Simulation summary

crystal; case; method; remark; mean IE of the two faces [eV]; electron affinity averaged over both surfaces [eV]; theoretical band-gap energy (counting any surface states) [eV]
a free-standing (100) film of 8 cation layers cut from tetragonal (P42/nmc) ZrO2; indexed on a 3.6 × 3.6 × 5.2 Å cell, at -1.5% biaxial strain, bare; r²SCAN+rVV10; "not checked against measurements; the film left that phase as it relaxed, and what it became depends on the search; the k-mesh can miss a band edge"; 5.85; 1.97; 3.88